Calculated properties

With HISS + transition-state theory with r2SCAN prefactors, we obtain for hydrogen interstitial defect in amorphous In-Sn-Zn oxide of metal composition In:Sn:Zn = 1:1:1 (150-atom cell, configuration 3) (remark: a learned potential made the glass; the activation energy is too high, to judge by measurements on In-Ga-Zn oxides) a log10 D (cm²/s) at 100 °C, q = +1 of -17.7, a log10 D (cm²/s) at 200 °C, q = +1 of -14.7, a log10 D (cm²/s) at 300 °C, q = +1 of -12.6 and a log10 D (cm²/s) at 400 °C, q = +1 of -11.2.
Calculations on hydrogen interstitial defect in amorphous In-Ga-Zn oxide of metal composition In:Ga:Zn = 3:1:1 (168-atom cell, configuration 2) with HSE06 + transition-state theory with r2SCAN prefactors (remark: a learned potential made the glass; the activation energy is too high, to judge by measurements) yield a log10 D (cm²/s) at 100 °C, q = +1 of -18.0 and a log10 D (cm²/s) at 200 °C, q = +1 of -14.4.
Calculations on interstitial H in amorphous InGaZnO4 of low density (5.53 g/cm³) (168-atom sample no. 4) with HSE06 (relaxed in HSE06) + transition-state theory with r2SCAN prefactors (remark: a learned potential made the glass; the activation energy is too high, to judge by measurements; corrected for the glass's own relaxation) yield a log D (base 10, D in cm²/s) at 100 °C with EF pinned at the CBM and trapping in the -1 charge state of -19.2.
Calculations on interstitial H in amorphous In-Hf oxide (In:Hf = 5:1) (155-atom sample no. 4) with DD-PBE0 + transition-state theory with r2SCAN prefactors (remark: a learned potential made the glass; the activation energy is too high, to judge by measurements on In-Ga-Zn oxides) yield a log10 D (cm²/s) at 100 °C, q = +1 of -18.4, a log10 D (cm²/s) at 200 °C, q = +1 of -14.7, a log10 D (cm²/s) at 300 °C, q = +1 of -12.4 and a log10 D (cm²/s) at 400 °C, q = +1 of -10.7.
Calculations on interstitial H in amorphous In-Ga-Zn oxide (In:Ga:Zn = 2:2:1) (168-atom sample no. 3) with DD-PBE0 + transition-state theory with r2SCAN prefactors (remark: a learned potential made the glass; the activation energy is too high, to judge by measurements) yield a log D (base 10, D in cm²/s) at 100 °C with EF pinned at the CBM and trapping in the -1 charge state of -18.4 and a log D (base 10, D in cm²/s) at 200 °C with EF pinned at the CBM and trapping in the -1 charge state of -14.9.
Calculations on hydrogen interstitial defect in amorphous In-Si-Zn oxide of metal composition In:Si:Zn = 3:1:2 (145-atom cell, configuration 6) with r2SCAN + transition-state theory (remark: a learned potential made the glass; the activation energy is too high, to judge by measurements on In-Ga-Zn oxides) yield a log D (base 10, D in cm²/s) at 100 °C with EF pinned at the CBM and trapping in the -1 charge state of -15.3, a log D (base 10, D in cm²/s) at 200 °C with EF pinned at the CBM and trapping in the -1 charge state of -12.5, a log D (base 10, D in cm²/s) at 300 °C with EF pinned at the CBM and trapping in the -1 charge state of -10.7 and a log D (base 10, D in cm²/s) at 400 °C with EF pinned at the CBM and trapping in the -1 charge state of -9.5.
With HISS + transition-state theory with r2SCAN prefactors, we obtain for amorphous SnO2 containing an H_i defect (mean over samples) (remark: a learned potential made the glass; the activation energy is too high, to judge by measurements on In-Ga-Zn oxides) a log D (base 10, D in cm²/s) at 100 °C with EF pinned at the CBM and trapping in the -1 charge state of -19.8, a log D (base 10, D in cm²/s) at 200 °C with EF pinned at the CBM and trapping in the -1 charge state of -16.0, a log D (base 10, D in cm²/s) at 300 °C with EF pinned at the CBM and trapping in the -1 charge state of -13.5 and a log D (base 10, D in cm²/s) at 400 °C with EF pinned at the CBM and trapping in the -1 charge state of -11.8.
Calculations on hydrogen interstitial defect in amorphous In-Ga-Zn oxide of metal composition In:Ga:Zn = 5:1:3 (mean over samples) with r2SCAN + transition-state theory (remark: a learned potential made the glass; the activation energy is too high, to judge by measurements) yield a log D (base 10, D in cm²/s) at 100 °C with EF pinned at the CBM and trapping in the -1 charge state of -18.8, a log D (base 10, D in cm²/s) at 200 °C with EF pinned at the CBM and trapping in the -1 charge state of -15.1 and a log D (base 10, D in cm²/s) at 300 °C with EF pinned at the CBM and trapping in the -1 charge state of -12.7.
With HISS + transition-state theory with r2SCAN prefactors, we obtain for oxygen vacancy in amorphous In–Ga–O (In:Ga = 3:1) (180-atom cell, configuration 6) (remark: a learned potential made the glass; not checked against measurements; corrected for the glass's own relaxation) a log D (base 10, D in cm²/s) at 200 °C with EF pinned at the CBM and trapping in the 0 charge state of -14.6.
With HSE06 + transition-state theory with r2SCAN prefactors, we obtain for H_i in a-In-Zn-O (In:Zn = 2:1) (mean over samples) (remark: a learned potential made the glass; the activation energy is too high, to judge by measurements) a log10 D (cm²/s) at 100 °C, q = +1 of -18.1, a log10 D (cm²/s) at 200 °C, q = +1 of -14.6 and a log10 D (cm²/s) at 300 °C, q = +1 of -12.3.
With DD-PBE0 + transition-state theory with r2SCAN prefactors, we obtain for H_i in a-In-Ga-O (In:Ga = 1:1) (mean over samples) (remark: a learned potential made the glass; the activation energy is too high, to judge by measurements) a log10 D (cm²/s) at 100 °C, q = +1 of -20.0 and a log10 D (cm²/s) at 200 °C, q = +1 of -15.9.
Calculations on amorphous Ga2O3 containing an H_i defect (180-atom cell, configuration 3) with DD-PBE0 + transition-state theory with r2SCAN prefactors (remark: a learned potential made the glass; the activation energy is too high, to judge by measurements) yield a log D (base 10, D in cm²/s) at 100 °C with EF pinned at the CBM and trapping in the -1 charge state of -24.1, a log D (base 10, D in cm²/s) at 200 °C with EF pinned at the CBM and trapping in the -1 charge state of -19.4, a log D (base 10, D in cm²/s) at 300 °C with EF pinned at the CBM and trapping in the -1 charge state of -16.3 and a log D (base 10, D in cm²/s) at 400 °C with EF pinned at the CBM and trapping in the -1 charge state of -14.1.